DFT results

rev-vdW-DF2 run on solid Os(cod)(C7H7F) (C7H7F has SMILES Cc1ccc(F)cc1), ordered P21/c representation of a disordered molecular crystal, 4-formula-unit primitive cell, hypothetically packed as in the analogous Ru compound finished: mean Os–C bond distance = 2.213 Å, smallest intermolecular C–H separation = 2.59 Å, closest approach of hydrogen atoms in different molecules = 2.19 Å, closest approach of carbon atoms in different molecules = 3.49 Å